Calculated properties

* O4TaY (space group P21, #4): r2SCAN+D3(BJ)-ATM hole mass (harmonic mean over directions) 1.855 m_e, highest zone-centre vibration of the computed cell 799.4 cm⁻¹
* Bi2S2Se (space group P2/m, #10): optB88-vdW hole mass (harmonic mean over directions) 0.177 m_e